Calculated properties

compound, space group, functional, remark, result
SrCaZnSi₃, Fmmm, r²SCAN, -, Zn–Si nearest-neighbor distance 2.34 Å; Sr–Si nearest-neighbor distance 3.26 Å; Ca–Si nearest-neighbor distance 3.27 Å
YCoAg, Cmcm, r²SCAN, -, average volume per atom 19.6 Å³/atom
Cs₃Tl₃CdBr₈, R3̄m, r²SCAN+rVV10, -, electric field gradient V_zz at Cd -0.50 ×10²¹ V/m²; EFG asymmetry parameter η at the Cd site 0.00
Na3ReF8, I4/mmm, HSE, -, computed bandgap 3.91 eV
Ca₆RhSb₂, P6̄2m, r²SCAN+rVV10, -, shear modulus G 24.5 GPa; Young's modulus 61.5 GPa; ν 0.26; volumetric mass density 3.73 g cm⁻³; bulk modulus 41.8 GPa; universal anisotropy index A^U 0.05
La₂Ir₃CuGe₄, P4̄m2, r²SCAN, -, reflectance at 450 nm 39 %; reflectance at 550 nm 47 %; reflectance at 633 nm 53 %; reflectance at 650 nm 55 %
RaMnO₂, P3₁21, r²SCAN+U, -, maximum spin moment within an atomic sphere 3.82 μB
Cu₂SnS₃, Fdd2, r²SCAN, -, density of states at the Fermi level 0.009 per eV per atom
La₅In₄Sn, P4/mmm, r²SCAN, -, reflectance at 450 nm 59 %; reflectance at 550 nm 61 %; reflectance at 633 nm 59 %; reflectance at 650 nm 58 %
CoFeSe₂, P4̄m2, r²SCAN+rVV10, -, electric field gradient V_zz at Se -5.35 ×10²¹ V/m²; EFG asymmetry parameter η at the Se site 0.71
ScTiGa6, P4/mmm, r²SCAN, -, shear modulus G 32.0 GPa; Young's modulus 86.3 GPa; ν 0.35; volumetric mass density 6.59 g cm⁻³; bulk modulus 94.3 GPa; universal anisotropy index A^U 0.31
Ca4Nb2O9, P21/c, r²SCAN, -, Pugh's ductility index (B/G) 1.83; longitudinal speed of sound 7.28 km s⁻¹; shear sound velocity 4.09 km s⁻¹; average sound speed v_avg 4.55 km s⁻¹; Debye temperature 580 K; minimum lattice thermal conductivity 1.6 W m-1 K-1
Mn₄Ni₅Si₃, Amm2, r²SCAN, -, mean Bader charge on manganese atoms 0.75 e; mean Bader charge on nickel atoms -0.58 e; mean Bader charge on silicon atoms -0.03 e
V₅Zn₂C₃, R3̄m, r²SCAN, -, real part of the relative permittivity at 633 nm 2.1; ε_2 at 633 nm 24
Zr₅NbZn₄, P4/mmm, r²SCAN, -, average Bader volume per Zr atom 17.1 Å³; average Bader volume per Nb atom 22.6 Å³; average Bader volume per Zn atom 20.1 Å³
Sr₂Pd₂Si, Fdd2, r²SCAN, "metallic, and in good metals electrons carry most of the heat", Pugh's ductility index (B/G) 2.34; longitudinal speed of sound 3.97 km s⁻¹; shear sound velocity 2.07 km s⁻¹; average sound speed v_avg 2.32 km s⁻¹; Debye temperature 241 K; minimum lattice thermal conductivity 0.55 W m-1 K-1